With r²SCAN with hybrid band edges, we obtain for an amorphous Al₂Ba₂O₅/GaN gate stack (remark: a learned potential made the glass; this method failed a lab check: barrier for electrons) an electron barrier of 1.71 eV.
With r²SCAN+rVV10, we obtain for BaHfN₂(001) on a BaMg₂Bi₂(0001) substrate a work of separation of 1.22 J/m², a shortest distance across of 2.07 Å and an interface dipole of -3.00 eV.
Calculations on the SrF₂(111)/ZnSe(111)A heterointerface, coincidence cell 2 with r²SCAN+rVV10 with HSE06 band edges yield a valence offset (film less substrate) of -5.03 eV and a conduction offset (film less substrate) of 1.70 eV.
With HSE06+SOC, we obtain for In0.75Al0.25As/In0.5625Al0.4375As0.5Sb0.5 on In0.875Al0.125As(001) an electron barrier from the first layer into the second of 0.502 eV, a hole barrier from the first layer into the second of -0.340 eV, a computed first layer's gap of 0.766 eV and a computed second layer's gap of 0.928 eV.
Calculations on Pm-3m MgAg(110) on F-43m ZnS(110) with r²SCAN+rVV10 with HSE06 band edges (remark: this method failed a lab check: a barrier's change between two metals on one substrate) yield an electron barrier of 1.24 eV and a hole barrier of 2.16 eV.
Calculations on I41/amd Sn(110) on P63mc AlN(0001)A, fit 2 with r²SCAN+rVV10 (remark: this method failed a lab check: work of separation) yield a work of separation of 1.93 J/m².
With r²SCAN+rVV10, we obtain for Nb(110) on Nb₂C(011̄1) (anti-CdI2 type) a work of separation of 4.16 J/m², a work of adhesion (at most twice the metal's surface energy) of 4.16 J/m², a contact angle of 47.4 degrees and a spacing of 2.23 Å.
With r²SCAN+rVV10, we obtain for P-3m1 CaO2H2(0001) on P-3m1 MgO2H2(0001) a work of separation of 0.366 J/m², a shortest distance across of 1.75 Å and an interface dipole of 0.219 eV.
With r²SCAN+rVV10 with HSE06 band edges, we obtain for the Nb₂C(201)/BaGeF₆(112̄0) interface (remark: this method failed a lab check: a barrier's change between two metals on one substrate) an electron barrier of 1.00 eV and a hole barrier of 7.55 eV.
With r²SCAN+rVV10 with HSE06 band edges, we obtain for Pnma Mg2SiO4(100) on P42/mnm SnO2(101) a valence offset (film less substrate) of -0.422 eV and a conduction offset (film less substrate) of 3.51 eV.
With r²SCAN+rVV10, we obtain for Y₃Ge₄(001) on a MgO(100) substrate a shortest distance across of 2.41 Å and an interface dipole of 1.17 eV.
With r²SCAN+rVV10 with HSE06 band edges, we obtain for the Li₂Se(111)/SiO₂(110) [I4̄2d] heterointerface a valence offset (film less substrate) of 3.59 eV and a conduction offset (film less substrate) of -0.557 eV.
With r2SCAN meta-GGA, we obtain for Zn₂SiO₄ (Fd3̄m) a formation energy of -2.16 eV per atom. Measurements on Zn2SiO4 (willemite, R-3) find a formation enthalpy of -1636.5 kJ/mol (298 K).
Calculations on ordered CaGe₀.₇₅Si₀.₂₅ (Pm) (partner: GaN(10-10)) with PBEsol with HSE06's edges yield a Schottky barrier for electrons against GaN(10−10) by PBEsol with HSE06's edges of 1.00 eV and a Schottky barrier for holes against GaN(10−10) by PBEsol with HSE06's edges of 2.20 eV.
Calculations on Fm-3m Pd(100) on Cm AlGa3N4(010) [wurtzite (11-20)] with r²SCAN+rVV10 (remark: this method failed a lab check: work of separation) yield a work of separation of 2.37 J/m².
Calculations on RbBr(100) on a Sr₄P₂O(001) substrate with r²SCAN+rVV10 yield a work of separation of 0.645 J/m², a shortest distance across of 3.10 Å and an interface dipole of -0.619 eV.